Calculated properties

Task: estimate the DFT-PBEsol result for MnVFeSi (space group Pmm2) (4/4 superlattice) (remark: doubtful).
Answer: mean nearest-neighbour (NN) distance of iron for a coordination number of 8 2.452 Å